Simulation summary

Q: What does r2SCAN+rVV10 give for a bilayer of GaSe-type Ga2SeTe (Se-Ga-Ga-Te from the bottom) on ZrSe2 with its upper layer shifted 5/12 of the cell's long diagonal from AbC CaaC stacking (bottom-to-top lettering, capital letters mark anions, one common strained lattice for all layers, AbC AbbA registry at 1/3) (remark: not checked against measurements)?
A: The energy relative to AbC AbbA stacking is 12.14 meV per unit cell, the vdW gap d_vdW (atomic plane to atomic plane) is 3.215 angstrom and the potential step (top vacuum minus bottom vacuum) is 389.4 mV.